HSE gives La2SrS2F4 (I4/mmm) a lattice constant a of 4.054 Å, a unit-cell edge length c of 19.79 Å, a theoretical density of 5.162 g/cc, an average nearest-neighbor distance of 2.609 Å, a shortest S–neighbor distance in the first coordination shell of 2.916 Å and a maximum distance from S to its first-shell neighbors of 3.185 Å. r²SCAN predicts that Sc2Cu2STe3 (C2) has a lattice constant a of 13.77 Å, a b-axis length of 4.427 Å, a unit-cell edge length c of 6.435 Å, a theoretical density of 5.608 g/cc, an average nearest-neighbor distance of 2.462 Å and a conventional unit-cell parameter β of 107.5 deg. Experiment gives unstrained Nb3Rh (W3O type (cP8), Pm-3n) a = 5.132 Å (polycrystal, X-ray diffraction). r²SCAN gives Nb3Rh (Pm-3n) (-2% biaxial strain in the (111) plane) a lattice constant a of 5.118 Å, a theoretical density of 9.463 g/cc, an average nearest-neighbor distance of 2.626 Å, a shortest Rh–neighbor distance in the first coordination shell of 2.825 Å, a maximum distance from Rh to its first-shell neighbors of 2.897 Å and an out-of-plane strain normal to (111) of 2.227 %. r²SCAN predicts that Ti2HfO (Cmmm) has a lattice constant a of 4.629 Å, a b-axis length of 8.332 Å, a unit-cell edge length c of 3.008 Å, a theoretical density of 8.310 g/cc and an average nearest-neighbor distance of 2.139 Å. Measurements on ScTe (P63/mmc) find a = 4.12, c = 6.748 Å (NiAs type, 298 K) and a density of 5.65 g/cm³ (hexagonal, 298 K). r²SCAN predicts that NiAs-type scandium monotelluride has a lattice constant a of 4.137 Å, a unit-cell edge length c of 6.923 Å, a theoretical density of 5.585 g/cc, an average nearest-neighbor distance of 2.950 Å, a shortest Sc–neighbor distance in the first coordination shell of 2.950 Å and a maximum distance from Sc to its first-shell neighbors of 2.950 Å. In experiments on unstrained HfO2 (phase not stated), the density is 10.2 g/cm³. r²SCAN gives polar orthorhombic hafnium oxide (Pca21) (ε_[100] = +0.5%, uniaxial) a lattice constant a of 5.273 Å, a b-axis length of 5.023 Å, a unit-cell edge length c of 5.055 Å, a theoretical density of 10.44 g/cc, an average nearest-neighbor distance of 2.059 Å and a shortest O–neighbor distance in the first coordination shell of 2.031 Å. r²SCAN predicts that SnGe (Pmma) (at 4 GPa) has a lattice constant a of 4.212 Å, a b-axis length of 4.249 Å, a unit-cell edge length c of 6.045 Å, a theoretical density of 5.873 g/cc, an average nearest-neighbor distance of 2.541 Å and a shortest Sn–neighbor distance in the first coordination shell of 2.598 Å. HSE gives Ga4P2AsSb (Pmm2) a lattice constant a of 4.018 Å, a b-axis length of 8.044 Å, a unit-cell edge length c of 5.685 Å, a theoretical density of 4.858 g/cc, an average nearest-neighbor distance of 2.432 Å and a mean bond length at the Ga site for 4-fold coordination of 2.464 Å. r²SCAN predicts that AgAu5 (P2/m) has a lattice constant a of 4.142 Å, a b-axis length of 4.145 Å, a unit-cell edge length c of 6.442 Å, a theoretical density of 17.29 g/cc, an average nearest-neighbor distance of 2.892 Å and a mean bond length at the Ag site for 12-fold coordination of 2.910 Å. r²SCAN gives In3Au6Nb2Ta (Cmmm) a lattice constant a of 4.302 Å, a b-axis length of 12.85 Å, a unit-cell edge length c of 8.033 Å, a theoretical density of 14.16 g/cc and an average nearest-neighbor distance of 2.899 Å. HSE gives ordered Ba0.25Ca0.75S (P4/mmm) (pressurized to 2 GPa) a lattice constant a of 4.156 Å, a unit-cell edge length c of 11.62 Å, a theoretical density of 3.192 g/cc and an average nearest-neighbor distance of 2.816 Å. r²SCAN predicts that AuNiPdTi (I-4m2) has a lattice constant a of 3.859 Å, a unit-cell edge length c of 7.711 Å, a theoretical density of 11.85 g/cc and an average nearest-neighbor distance of 2.728 Å. r²SCAN gives AgSr4 (Pm-3m) a lattice constant a of 6.287 Å, a theoretical density of 3.062 g/cc and an average nearest-neighbor distance of 3.404 Å. r²SCAN gives Sn2Cd2P3Sb (C2) a lattice constant a of 13.33 Å, a b-axis length of 6.060 Å, a unit-cell edge length c of 6.122 Å, a theoretical density of 5.087 g/cc, an average nearest-neighbor distance of 2.576 Å and a conventional unit-cell parameter β of 116.6 deg. r²SCAN gives TiLa2MgO6 (C2/m) a lattice constant a of 9.626 Å, a b-axis length of 5.537 Å, a unit-cell edge length c of 5.593 Å, a theoretical density of 6.093 g/cc, an average nearest-neighbor distance of 2.049 Å and a conventional unit-cell parameter β of 125.4 deg. HSE gives Cd3Ca2Se4Te (Cm) (ε_[100] = +1.5%, uniaxial) a lattice constant a of 13.31 Å, a b-axis length of 5.869 Å, a unit-cell edge length c of 9.301 Å, a theoretical density of 5.568 g/cc, an average nearest-neighbor distance of 2.829 Å and a shortest Cd–neighbor distance in the first coordination shell of 2.726 Å.